Calculated properties

At the HSE06, with r²SCAN's spin-orbit correction level, HgCd4S5 (I-4, no. 82) (light: lamp, lifetime: 1, gap: HSE06, bands: semilocal) shows a computed absorber band gap in the cell of 1.76 eV. According to r²SCAN+rVV10, Sr5Bi6NiO12Br6 (Amm2, no. 38) has a largest atom-resolved magnetic moment of 1.59 μB, a magnetisation μ0M of 0.00 T and an energetic preference for ferromagnetism over the lowest-lying alternative ordering of -18 meV per magnetic atom. At the r²SCAN level, the (102) surface of kappa-Al2O3 shows a surface energy of 1.84 J/m². In experiments on Al2O3 (phase not stated), the mean surface energy is 0.905 J/m² (face). According to r²SCAN+rVV10, Al3NTe3 (P4/m, no. 83) has an atomic volume of 31.5 Å3/atom. At the r²SCAN level, BaSrRuNbO6 (F-43m, no. 216) shows a formation energy of -2.68 eV per atom. According to r²SCAN+DMFT at 600 K with a fixed double counting, paramagnetic, full-Heusler Mn2TiAl (double counting: fixed, bands: r2scan, kelvin: 600) has a paramagnetic DMFT band gap of 0.0 eV. At the GGA-PBEsol level, the (110) surface of TiPd2Zn (Fm-3m, no. 225) shows a surface energy of 1.68 J/m². At the r²SCAN+rVV10 level, rock-salt InSb (nonmagnetic calculation) shows a computed electronic band gap of 0.00 eV. As measured, InSb (sphalerite, F-43m) has a band gap of 0.18 eV (at Γ). According to r²SCAN+rVV10, NbTeF2 (C2/m, no. 12) has a computed electronic band gap of 0.95 eV. At the r²SCAN+U level, Fe2GeO5 (Pbam, no. 55) shows a bulk modulus B0 of 137 GPa. According to r²SCAN, Na2AgO2 (Immm) has an atomic volume of 14.6 Å3/atom. At the r²SCAN+rVV10 level, Au4MoTe4 (Pca21) shows a density of 9.66 g/cc, a formation energy with respect to competing phases of 63 meV per atom and a cohesive energy Ec of 3.55 eV per atom.